compound  space group  case  method  result
IrCo6Ni  P-6m2, no. 187  neutral H_i center, 24 atoms per supercell  PBEsol+DMFT  long-time d-shell moment in the paramagnet (maximum over sites) 0.683 μ_B; maximum equal-time d-shell moment 1.595 μ_B
ZrCoSiGe  R3m, no. 160  -  PBEsol+DMFT  long-time d-shell moment in the paramagnet (maximum over sites) 0.122 μ_B; maximum equal-time d-shell moment 1.335 μ_B
NiAgCu2  R3m, no. 160  -  PBEsol+DMFT  long-time d-shell moment in the paramagnet (maximum over sites) 0.316 μ_B; maximum equal-time d-shell moment 1.013 μ_B; effective mass enhancement 1.958
Cr3CN  Cmcm, no. 63  -  PBEsol+DMFT  long-time d-shell moment in the paramagnet (maximum over sites) 0.368 μ_B; maximum equal-time d-shell moment 1.982 μ_B; effective mass enhancement 1.414
Ni3AuC  Pm-3m, no. 221  neutral Ni_Au center, 35 atoms per supercell  PBEsol+DMFT  long-time d-shell moment in the paramagnet (maximum over sites) 0.613 μ_B; maximum equal-time d-shell moment 1.061 μ_B
Co3CuAl3  Cm, no. 8  -  PBEsol+DMFT  long-time d-shell moment in the paramagnet (maximum over sites) 1.059 μ_B; maximum equal-time d-shell moment 1.683 μ_B; effective mass enhancement 2.339
Co3Ni2 (11-20) surface  R-3m, no. 166  thickness t = 4.9 Å  PBEsol+DMFT  long-time d-shell moment in the paramagnet (maximum over sites) 1.380 μ_B; maximum equal-time d-shell moment 1.797 μ_B; effective mass enhancement 3.198
TaNbV2O6  R3, no. 146  -  PBEsol+DMFT  long-time d-shell moment in the paramagnet (maximum over sites) 2.294 μ_B; maximum equal-time d-shell moment 2.554 μ_B
pentaniobium trisilicide  Fmmm, no. 69  Li_Si center (site 2 of 3), 1-in-12 replacement  PBEsol+DMFT  long-time d-shell moment in the paramagnet (maximum over sites) 0.088 μ_B; maximum equal-time d-shell moment 1.733 μ_B
4H-barium ruthenate  P63/mmc, no. 194  -  PBEsol+DMFT  long-time d-shell moment in the paramagnet (maximum over sites) 0.747 μ_B; maximum equal-time d-shell moment 1.688 μ_B
MnZn2O3  Cc, no. 9  neutral V_Zn center (site 2 of 2), 36 atoms per supercell  PBEsol+DMFT  long-time d-shell moment in the paramagnet (maximum over sites) 4.816 μ_B; maximum equal-time d-shell moment 4.835 μ_B
Zr3Fe2Rh  P4/mmm  neutral Rh vacancy, 24-atom cell  PBEsol+DMFT  long-time d-shell moment in the paramagnet (maximum over sites) 0.637 μ_B; maximum equal-time d-shell moment 1.817 μ_B